[r2SCAN+D4] Cl2 Te1 Zr1 (#44): cell volume per atom = 29.9 A^3/atom
[hybrid DFT (HSE06)] Ag2 O3 Ti1 (#12): calculated Eg (direct) = 2.44 eV
[DFT (r2SCAN)] B3 C1 V3 (#63): cell volume per atom = 8.5 A^3/atom
[DFT (r2SCAN)] Zr2TcOs (P4/mmm): D_calc = 11.14 g/cm³, energy of cohesion = 6.97 eV per atom, density of states at the Fermi level = 0.544 per eV per atom